Simulation summary

Q: What does DFT (PBEsol) give for the (111) surface of RuGe2 (space group Fm-3m) (10.2 Å film)?
A: The surface energy σ is 0.84 J/m^2.

Q: What does DFT (PBE) give for the (100) facet of ordered Sn$_{0.5}$Ge$_{0.5}$ (space group Fmmm) (8.2 Å film)?
A: The surface energy σ is 0.44 J/m^2.

Q: What does PET-OMat-S (machine-learned potential) give for the (100) facet of LiMnAs (space group P4/nmm) (5.7 Å film) (remark: not the ground state)?
A: The surface energy σ is 0.68 J/m^2.

Task: estimate the DFT (PBE) result for the (010) facet of Li$_3$Zn$_2$SbO$_6$ (space group C2/m) (9.2 Å film).
Answer: computed E$_{gap}$ 2.34 eV

Task: estimate the PET-OMat-S+D3(BJ) (machine-learned potential) result for ScInSe$_3$ (space group P3m1) (remark: without LO-TO splitting).
Answer: highest optical phonon frequency at Γ 265 cm⁻¹

Q: What does DFT (PBEsol) give for neutral rhodium on the copper site (RhCu) in CuRh$_2$Se$_4$ (space group I4$_1$/amd) (28-atom cell)?
A: The N(E) within ~0.4 eV of E$_F$ is 0.475 states/eV per atom.

Task: estimate the PBE+D3(BJ) result for a substitutional phosphorus impurity at the sulfur site (PS) in HfSSe (space group P3m1) (under +1.5% of biaxial strain in the (0001) plane, 1 in 9).
Answer: a-axis lattice constant 3.715 Å, c 5.818 Å, average bond length at the dopant site (3 nearest neighbors) 2.554 Å and relative change in volume per atom -1.412 %

Task: estimate the DFT-LDA result for a neutral Co vacancy (site 1 of 2) in Co3NiSi8 (space group Cmmm) (24-atom cell).
Answer: N(E) within ~0.4 eV of E$_F$ 0.278 states/eV per atom

Task: estimate the PET-OMat-S (machine-learned potential) result for the (010) facet of ordered WGe$_{0.5}$Si$_{1.5}$ (space group Amm2) (9.1 Å film).
Answer: surface energy σ 1.85 J/m^2

Task: estimate the PBE+D3(BJ) result for a freestanding sheet of ordered Sb$_2$S$_{1.5}$Te$_{1.5}$ (space group Cm) (3 layers) (remark: doubtful: the gap is so narrow that the bands may be crossed or inverted).
Answer: computed E$_{gap}$ 0.06 eV

Q: What does DFT (PBEsol) give for the (110) surface of HfZrN2 (space group P4/mmm) (6.8 Å film)?
A: The ⟨d$_{NN}$⟩ is 2.199 Å, the vertical distance between the film's topmost and bottommost nuclei is 4.719 Å and the min. internuclear distance is 2.119 Å.

Task: estimate the PET-OMat-S (machine-learned potential) result for ordered NiGe$_{0.5}$Si$_{0.5}$ (space group Pmn2$_1$).
Answer: E$_f$ -0.38 eV atom⁻¹